First-principles data

- interstitial fluorine in an a-Ta₂O₅ stack contacted on both sides by TiN(001) electrodes, with an O excess of 5.2 nm⁻², d = 2.0 Å from the electrode's outermost plane, interface 1, 8.6×10¹³ cm^-2: hybrid DFT (HSE06) (remark: one site in one model) number of Bader electrons that the electrode gains from the defect -0.48, Bader charge of the F atom -0.69 e